DFT results

| Compound | Space group | Case | Method | v_drift (electrons, F = 100 kV/cm, T = 600 K) [10⁷ cm/s] | Average electron energy at 100 kV/cm and 600 K [eV] | Transient electron drift velocity averaged over the initial 50 nm at 100 kV/cm and 600 K [10⁷ cm/s] | μ_e along the field (Monte Carlo, 600 K) [cm²/(V s)] |
|---|---|---|---|---|---|---|---|
| Mg4ZnO5 | I4/m | bands: hse06, direction: fastest, kelvin: 600, field: 100, length: 50 | ensemble Monte Carlo (on r2SCAN's valleys corrected by HSE06) | 0.40 | 0.084 | 0.38 | 44 |